Cd₂InZnSr (space group C2, no. 5)
functional: r2SCAN
density of states within about 0.4 eV of the Fermi level: 0.444 states/eV per atom
highest zone-centre vibration of the computed cell: 183.4 cm⁻¹

Mg₃CdS₂Te₂ (space group Pm, no. 6)
functional: PBEsol
remark: without LO-TO splitting
top optical phonon: 345 cm⁻¹

CdCN₂ (space group I4̄2d, no. 122), constrained to the ZnCN₂ lattice
functional: PBEsol
lowest optical phonon at the zone centre (negative if imaginary): -79.41 cm⁻¹
long-wavelength refractive index (mean over directions): 2.076
birefringence (extraordinary less ordinary index): 0.385

MgGa2GeO6 (space group R3)
functional: r2SCAN+D3(BJ)
remark: without LO-TO splitting
top optical phonon: 712 cm⁻¹

GaIn₃SbAs₃ (space group Amm2, no. 38), under biaxial strain of +1.2% in the (100) plane
functional: r2SCAN
lattice constant a: 4.297 Å
lattice constant b: 8.737 Å
lattice constant c: 12.38 Å
density: 5.435 g/cm³
mean distance to the nearest neighbour: 2.592 Å
shortest distance from In to its first shell of neighbours: 2.640 Å

PdCo₂Fe (space group P4mm, no. 99)
functional: AM05
volume: 11.7 Å³ per atom

L12 ZnPt3 (space group Pm-3m)
functional: r2SCAN
remark: doubtful
density: 18.28 g/cm³

Sc₂Ge₂S₇ (space group C2/m, no. 12)
functional: PBEsol
hole mass (harmonic mean over directions): 0.447 m_e
shear modulus (Hill average): 24.29 GPa
Young's modulus (Hill average): 63.37 GPa
Poisson's ratio (Hill average): 0.304
longitudinal speed of sound in a polycrystal: 5.309 km/s